{"compound": "amorphous Al2O3 surface with OH at an areal density of 7.2 nm⁻²", "system": "Ru atom (in a molecule with no bond to the surface; bonded to 7 C) of intact adsorbed tricarbonyl(1,3-cyclohexadiene)ruthenium, areal coverage of 0.90 per square nanometer", "method": "r2SCAN ΔSCF on r2SCAN+rVV10 geometries", "remark": "not checked against measurements; one small patch, and a learned potential made the glass; the surface is metastable, as it has a lower form; less sure for a transition metal in a compound", "core-level Ru 3d5/2 binding-energy shift (relative to Ru bonded to 7 C in gaseous Ru(chd)(CO)3) [eV]": -0.17, "initial-state part of the Ru 3d5/2 shift (relative to Ru bonded to 7 C in gaseous Ru(chd)(CO)3) [eV]": 0.60, "final-state (screening) part of the Ru 3d5/2 shift (relative to Ru bonded to 7 C in gaseous Ru(chd)(CO)3) [eV]": -0.77}